Crystal  Symmetry  Theory  Bulk modulus (Reuss bound) at room temperature calculated with r²SCAN [GPa]
hexagonal AlNb3B8  #191  r²SCAN, Reuss's bound at 300 K  243.0
K3OI  Pm-3m  r²SCAN, Reuss's bound at 300 K  19.4